Calculated properties

Np2NSb (space group R-3m, rhombohedral) by r²SCAN -> N(E) within ~0.4 eV of E_F 1.175 states/eV per atom, spin polarisation in the vicinity of the Fermi level 54.82 %, maximum local spin moment 3.587 Bohr magnetons
GaCoSc2 (space group Fm-3m, cubic), (110)-oriented surface, 9.0 Å thick by GGA-PBEsol (remark: not the ground state) -> net magnetization 0.00 Bohr magnetons per atom
CdBeSe2 (space group I-42d, tetragonal), (110)-oriented surface, 6.0 Å thick by SCAN -> ionization potential 6.20 eV
La8SbP3Te4 (space group R-3m), As substituting for P, 1 in 6 by vdW-DF -> N(E) within ~0.4 eV of E_F 0.456 states/eV per atom
Mo3VGe5Si3 (space group Pm, monoclinic), neutral antisite vanadium on the molybdenum sublattice (site 1 of 3), relative to the pure elements, supercell of 24 atoms by r2SCAN+SOC -> defect formation energy 0.29 eV
Nb2CN (space group P-6m2, hexagonal) by r2SCAN+SOC -> N(E) within ~0.4 eV of E_F 0.476 states/eV per atom
Au2Tl2Th2Se5S (space group Amm2, orthorhombic) by PBE0 -> onset energy of strong light absorption (abs. coeff. 10/μm) 3.504 eV, reflectivity at 589 nm 26.16 %, real part of the complex refractive index at 589 nm 3.094, k at 589 nm 0.000, real part of the complex refractive index at 193 nm 2.074, k at 193 nm 2.204
Al2Ga4PAs5 (space group P1, triclinic), neutral native phosphorus interstitial (P_i), relative to the pure elements, supercell of 24 atoms by r²SCAN -> defect formation energy 3.30 eV
NiCu3Cs4As4 (space group P1, triclinic) by r2SCAN+rVV10 (remark: doubtful: it includes the strain energy of another functional's geometry) -> mixing enthalpy with respect to C2/m CsCuAs and C2/m CsNiAs -1.888 meV per atom
InSbSSe2 (space group P3m1), sheet, 2 layers by HLE17 (remark: doubtful) -> ionization potential 6.26 eV
Pt6CrSb (space group P4/mmm, tetragonal) by r2SCAN+rVV10 -> N(E) within ~0.4 eV of E_F 0.845 states/eV per atom, spin polarisation in the vicinity of the Fermi level 44.67 %, maximum local spin moment 3.378 Bohr magnetons
AlCu3Ag4 (space group P3m1, trigonal), substitutional cadmium impurity at the aluminum site (Cd_Al), 1-in-4 replacement by GGA-PBEsol -> substitutional energy 0.47 eV
Rh2ScSi2 (space group I4/mmm, tetragonal), substitutional silver impurity at the rhodium site (Ag_Rh), 1-in-10 replacement by GGA-PBEsol -> N(E) within ~0.4 eV of E_F 0.469 states/eV per atom
SbAsS3 (space group Pnma, orthorhombic), substitutional bromine impurity at the sulfur site (Br_S) (2-fold site), 1-in-24 replacement by r2SCAN+D3(BJ) -> calculated widest band gap in the vicinity of the Fermi level 1.056 eV, calculated ε(lowest unoccupied) − ε(highest occupied) 0.000 eV [measured: SbAsS3 (amorphous): optical gap = 1.93 eV (film, 298 K, indirect allowed Tauc fit, as-prepared, optical transmission)]
ordered Mg2.5Zn0.5Ag2 (space group P4/mmm, tetragonal) by HSE -> calculated E_gap 0.00 eV
AlZn2Cu (space group I4/mmm, tetragonal) by r2SCAN+D4 -> N(E) within ~0.2 eV of E_F 0.303 states/eV per atom, Fermi velocity averaged over the Fermi surface 11.20 10⁵ m/s
ScSeS (space group P-1), neutral Sc vacancy, 36-atom cell, from the pure elements by r2SCAN+D3(BJ) (remark: doubtful: it includes the strain energy of another functional's geometry) -> defect formation energy 7.92 eV
TiCeGe (space group P4/nmm, tetragonal), (100)-oriented surface, 4.0 Å thick by GGA-PBEsol -> net magnetization 0.62 Bohr magnetons per atom
CrHfAs (space group P-62m, hexagonal) by MACE-MPA-0 (machine-learned potential) (remark: doubtful: it relaxed to a cell whose proportions differ from the given one's by over 8%) -> heat of formation -0.60 eV atom⁻¹
SnGeSi2O8 (space group P2/m, monoclinic), neutral vacant germanium site (Va_Ge), supercell size: 48 atoms by LDA (remark: doubtful: the moment doesn't fit the electron count, so bands are partly filled on this k-mesh) -> cell spin magnetic moment 3.474 Bohr magnetons, maximum local spin moment 0.572 Bohr magnetons
Al4BaO7 (space group P63/m, hexagonal) by r2SCAN-L -> volume 11.6 A^3/atom
NiNb8 (space group I4/mmm, tetragonal) by r2SCAN+rVV10 -> N(E) within ~0.4 eV of E_F 0.970 states/eV per atom
InSiS3 (space group P-31m), Sb substituting for Si, 1 in 6 by CAM-B3LYP (remark: doubtful) -> calculated widest band gap in the vicinity of the Fermi level 2.846 eV
Fe5Sb4 (space group Imm2, orthorhombic) by PET-OMat-S (machine-learned potential) -> heat of formation 0.03 eV atom⁻¹
Sn2Cu (space group Fm-3m, cubic), (110)-oriented surface, 11.3 Å thick by r²SCAN -> γ_surf 0.54 J/m^2
GeSiC (space group P1, triclinic), neutral antisite silicon on the carbon sublattice (Si_C) (site 4 of 4), supercell size: 48 atoms by HSE -> N(E) within ~0.4 eV of E_F 0.110 states/eV per atom
β1-potassium hexafluorouranate(IV), (10-10)-oriented surface, 5.7 Å thick by r²SCAN -> E_vac − E_CBM 2.70 eV
BiPbPO5 (space group P-1, triclinic) by HSE (remark: doubtful) -> orientationally averaged effective hole mass (harmonic average) 1.498 m_e
Mn2Cu2Rb2Te3S (space group C2, monoclinic) by LDA (remark: not the ground state) -> maximum local spin moment 4.396 Bohr magnetons
Ta2Ru3Co3 (space group Pmm2), Ga substituting for Co (site 1 of 2), 1 in 12 by HSEsol -> N(E) within ~0.4 eV of E_F 0.597 states/eV per atom
Mo6Ni7 (space group R-3m), (10-11) surface, 4.0 Å film by HSE -> N(E) within ~0.2 eV of E_F 0.634 states/eV per atom
Hf6InSb (space group Pm-3), Pb substituting for Sb, 1 in 4 by HSE -> N(E) within ~0.4 eV of E_F 0.821 states/eV per atom